DFT results

Crystal; Space group; Case; Theory; E_vac − EF [eV]
SbAs₂Se₆; C2/c, No. 15; (201̄) face; r2SCAN meta-GGA; 5.21
NbZr₂C₃; P3̄m1, No. 164; (011̄2) face; r2SCAN meta-GGA; 3.58
Hf₃P; P4₂/n, No. 86; (110) face; r2SCAN meta-GGA; 3.25
Sc₃As₂S; Immm, No. 71; (010) face; DFT (PBEsol); 3.52
RuNb₅; Cmmm, No. 65; (151) face; r2SCAN meta-GGA; 4.14
Sn₂AgSe₃; C2/m, No. 12; (010) face; r2SCAN+rVV10; 4.53
Ga₄NiLu; Cmcm, No. 63; (010) face, no spin; r2SCAN meta-GGA; 4.38
ordered Ta₀.₅Nb₀.₅Al₃; P4/mmm, No. 123; (113) face; r2SCAN meta-GGA; 4.24
La₅Sb₃; P6₃/mcm, No. 193; (112̄2) face; r2SCAN meta-GGA; 2.88
CuAl2-type NiZr₂; -; (001) face, no spin; r2SCAN+rVV10; 4.18
BiTeSe4; P2/m; (20-1) surface; r2SCAN+rVV10; 4.90
PtNi₂Si₄; C2/m, No. 12; (111̄) face, no spin; r2SCAN meta-GGA; 4.87
ordered Ta₀.₂₅Nb₀.₇₅; Fm3̄m, No. 225; (211) face; r2SCAN meta-GGA; 3.84
Ta8Zn; I4/mmm; (301) surface; r2SCAN+rVV10; 4.86
MnNb; Pm3̄m, No. 221; (110) face, no spin; r2SCAN meta-GGA; 4.54
VIrO₅; C2/c, No. 15; (112̄) face; r2SCAN meta-GGA; 7.25
discandium carbide (Sc₂C); R3̄m, No. 166; (101̄7) face; r2SCAN meta-GGA; 3.08
Pd13Ge2; P-1; (212) surface; RPBE; 4.83
Sc3V2Si3; P63/mcm; (11-22) surface; r2SCAN meta-GGA; 3.65
Al₃Co₃Si₄; Im3̄m, No. 229; (211) face, no spin; r2SCAN meta-GGA; 4.54
Ga₄Ag₄Hf₃; Immm, No. 71; (001) face; r2SCAN meta-GGA; 4.26
Mo₄Nb₃Ti₂; I4/mmm, No. 139; (109) face; r2SCAN meta-GGA; 4.57
Ga₃RuBa; Pm3̄m, No. 221; (100) face; DFT (PBEsol); 2.88
PtScSr; P4/nmm, No. 129; (001) face; r2SCAN+rVV10; 2.35